{"formula": "IrPdSn2", "sg": "Pmc21, #26", "case": "Sn-119 Moessbauer spectrometry", "xc": "r2SCAN", "average isomer shift relative to CaSnO3 or SnO2 [mm/s]": 1.73}
{"formula": "MgAg4", "sg": "Immm, #71", "xc": "r2SCAN", "bare intraband plasma frequency ħω_p [eV]": 8.29, "minimum unscreened ħω_p over polarizations [eV]": 8.18, "energy of the lowest-lying plasmon [eV]": 7.32, "plasmonic quality factor −ε_1/ε_2 at 633 nm": 4.7, "opaque-surface solar absorptance α_sol [%]": 12, "visible transmittance T_vis at a film thickness of 10 nm [%]": 46}
{"formula": "BaB2Se4", "sg": "Cccm, #66", "xc": "r2SCAN+rVV10", "per-atom electron population of the occupied Ba(5p) states": 6.0, "DOS-weighted average of E − E_VBM over occupied Ba 5p states [eV]": -12.54, "per-atom electron population of the occupied B(2p) states": 2.3, "per-atom electron population of the occupied Se(4p) states": 4.5, "DOS-weighted average of E − E_VBM over occupied Se 4p states [eV]": -2.49}
{"formula": "Sc2Ni2Rh4C", "sg": "I4/mmm, #139", "xc": "r2SCAN", "Drude plasma energy ħΩ_p [eV]": 3.91, "rms Fermi velocity ⟨v_F²⟩^(1/2) [×10⁵ m/s]": 3.87, "ρλ [×10⁻¹⁶ Ω m²]": 13.5, "min. plasma freq. [eV]": 3.32, "ω_p,max [eV]": 4.17, "product of resistivity and electron mean free path along the most favourable axis [×10⁻¹⁶ Ω m²]": 12.3}